Calculated properties

Calculations on the acid-hydrolysis transition state for the Ge-Si bond of Ge(SiH₃)₂(OH)-SiH₃ (SiGe cluster) with H₃O⁺ in water (3 further explicit waters, etchant at 1 mol/L, direct path with no adduct; at this point: Ge-O forms, Ge-Si breaks and H transfer) with B3LYP-D4/C-PCM yield a r(Ge–Si_leaving) of 3.460 Å, an imaginary frequency magnitude of 598 1/cm, a forming Ge–O bond distance of 1.900 Å and an angle θ between the incipient bond and the bond to the leaving group (LG) of 158 °.
Calculations on the fourth transition state in the aqueous oxidation of the Ge-Si bond of Ge(OH)F2-SiH3 (a cluster model of SiGe) by H2O2 (3 further explicit waters, etchant at 1 mol/L, multistep oxidation; at this point: 2 H transfers) with B3LYP-D4/C-PCM yield a r(Ge–Si_leaving) of 5.326 Å and an imaginary frequency magnitude of 452 1/cm.
With B3LYP-D4/C-PCM, we obtain for the second transition state of OH⁻-induced Ge-Si bond cleavage, with N(CH₃)₄⁺ present, in the SiGe cluster model GeH₂(OH)-SiH₃ in aqueous solution (3 further explicit waters, etchant at 1 mol/L, its parts already together, associative path; at this point: Ge-Si breaks) a r(Ge–Si_leaving) of 3.352 Å and an imaginary frequency magnitude of 66 1/cm.